Simulation summary

When the reaction O-H* + Mo(cht)(CO)3 → O-Mo(CO)3(cht·H)* (Mo(cht)(CO)3 = tricarbonyl(cycloheptatriene)molybdenum) on hydroxylated (-111) surface of monoclinic ZrO2, with 4.5 bridging OH groups per nm² (1.33 nm² cell) is calculated with r2SCAN+rVV10, the H–C bond length of the newly formed bond in the product is 1.10 Å and the Mo–O bond length of the newly formed bond in the product is 2.05 Å. When H2 adsorbed on a full inhibitor layer of butyltrihydroxysilane (bound by Si(nBu)(OH)3 + H* → SiC4H11O2* + H2O; 2.8 per nm²) on amorphous SiO2 with 4.1 OH/nm² (1.45 nm² cell) is calculated with transition-state theory on ωB97M-V//r2SCAN+rVV10 (remark: r2SCAN+rVV10 missed its lab check on layers' densities and losses; one patch of a glass that a learned potential made; the slab has a lower form), the molecular desorption activation energy from the local Arrhenius slope at 250 °C is 0.00 eV, the log10 of the molecular desorption rate constant in s⁻¹ at 150 °C is 12.5, the log10 of the molecular desorption rate constant in s⁻¹ at 250 °C is 12.5, the log10 of the molecular desorption rate constant in s⁻¹ at 350 °C is 12.5 and the log10 of the molecular desorption rate constant in s⁻¹ at 450 °C is 12.5. We ran optB88-vdW//r2SCAN+rVV10 on the reaction Mo(PhEt)2 → Mo(PhEt)* + PhEt (Mo(PhEt)2 = bis(ethylbenzene)molybdenum) on amorphous Al2O3 with 7.2 F per nm² (2.22 nm² cell) (remark: not checked against measurements; a structure isn't fully relaxed; one patch of a glass that a learned potential made; the slab has a lower form) and found that its energy change of reaction from isolated reactants to adsorbed products is 0.59 eV, its E(separated products) − E(separated reactants) is 1.34 eV and its desorption energy of the gaseous by-product is 0.75 eV. When the reaction C4H10N* → C4H9* + HN* at a full inhibitor layer of butylamine (bound by BuNH2 → C4H10N* + ½ H2; 5.9 per nm²) on bare Mo(110) (1.54 nm² cell) is calculated with transition-state theory on r2SCAN+rVV10 (remark: this method missed its lab check on layers' densities and losses; the loss may only thin the layer; the products may lie far above their lowest places; the top and products are at different molecules of the layer; with estimated vibrations), the common logarithm of the net per-site reaction rate in s⁻¹ at 450 °C, competition from other reactions ignored is 4.6.